r2SCAN+rVV10 gives Mg(BF4)2 (C2/m) a B 2p electron count per atom (filled states) of 0.8, a B 2p-band center vs. VBM (occupied states) of -4.61 eV, a F 2p electron count per atom (filled states) of 5.6 and a F 2p-band center vs. VBM (occupied states) of -2.28 eV. r²SCAN gives Ce3PN5 (I4/mcm) a Ce 5d electron count per atom (filled states) of 1.4, a Ce 5d-band center vs. VBM (occupied states) of -3.97 eV, a Ce 4f electron count per atom (filled states) of 1.1, a Ce 4f-band center vs. VBM (occupied states) of -1.00 eV, a P 3p electron count per atom (filled states) of 1.1 and a P 3p-band center vs. VBM (occupied states) of -6.30 eV. r²SCAN predicts that Mg3InGa8 (#156) has a Ga 4p electron count per atom (filled states) of 2.3 and a gallium 4p band centre (filled states only, Fermi level at zero) of -4.06 eV. r2SCAN+rVV10 predicts that Li2BaGeTe4 (I-42m) has a Ba 5p electron count per atom (filled states) of 6.0, a Ba 5p-band center vs. VBM (occupied states) of -13.20 eV, a Ge 4s electron count per atom (filled states) of 1.4, a Ge 4s-band center vs. VBM (occupied states) of -9.26 eV, a Ge 4p electron count per atom (filled states) of 2.5 and a Te 5s electron count per atom (filled states) of 1.8. r²SCAN predicts that La2Rh2Au3 (C2/m) has an Au 5d electron count per atom (filled states) of 9.7 and a gold 5d band centre (filled states only, Fermi level at zero) of -4.60 eV. r²SCAN gives Na2Al2Si3O10·2H2O (Fdd2) an O 2p electron count per atom (filled states) of 5.2 and an O 2p-band center vs. VBM (occupied states) of -2.59 eV. r²SCAN gives AlSn4 (#13) an Al 3p electron count per atom (filled states) of 2.1, an aluminum 3p band centre (filled states only, Fermi level at zero) of -4.40 eV, a Sn 5s electron count per atom (filled states) of 1.6, a tin 5s band centre (filled states only, Fermi level at zero) of -6.80 eV, a Sn 5p electron count per atom (filled states) of 2.4 and a tin 5p band centre (filled states only, Fermi level at zero) of -3.24 eV. r²SCAN gives Ba6MgSi2 (#71) a Ba 5p electron count per atom (filled states) of 6.0, a barium 5p band centre (filled states only, Fermi level at zero) of -14.44 eV, a Si 3p electron count per atom (filled states) of 4.0 and a silicon 3p band centre (filled states only, Fermi level at zero) of -1.51 eV.